According to HSE06, interstitial cobalt in Si (net charge: +1, number of unpaired electrons: 2) has an on-site force constant of Co (in any direction) of 5.0 eV/Å².
At the PBEsol level, interstitial cobalt in zinc-blende BP [#216] (net charge: +1, number of unpaired electrons: 2) (remark: from a small supercell, whose images affect the defect strongly) shows an on-site force constant of Co (in any direction) of 11.5 eV/Å².